Simulation summary

Task: estimate the r2SCAN+rVV10 result for rutile TiO2 with 2 Ti replaced by Al and 1 by Mo in a supercell of 8 formula units (stress-free orthorhombic cell (Imm2), most stable ordering examined, axes of the rutile prototype with a ≤ b) (remark: not checked against measurements; undoped rutile TiO2 comes out much too soft; includes local shifts around the defects).
Answer: mean polar off-centring of titanium along the a axis 0.014 Å, mean Ti polar displacement along the b axis 0.014 Å and average polar displacement of Ti along c 0.000 Å